Calculations on an H atom (neighbours In at 1.92 Å (which has 3 O), In at 1.93 Å (4 O); nearest O at 2.59 and 2.63 Å) at an O vacancy holding one H (charge 0; as H on metal; the missing O was bonded to 2 In and 1 Zn; nearest metals In at 1.8 Å, In at 2.0 Å, In at 2.6 Å, Ga at 3.2 Å and Ga at 3.3 Å) in a-InGaZnO₄ obtained at a quenching rate of 270 K ps⁻¹ with r2SCAN meta-GGA (remark: a learned potential made the glass; this form is never the stable one in HSE06) yield a net s spin on the atom (in its PAW sphere) of 0.017 electrons.